Computed values

According to LDA (VWN), W$_2$GeSi$_3$ in Amm2, no. 38 (remark: doubtful) has a density of states within about 0.2 eV of the Fermi energy of 0.119 states/eV per atom.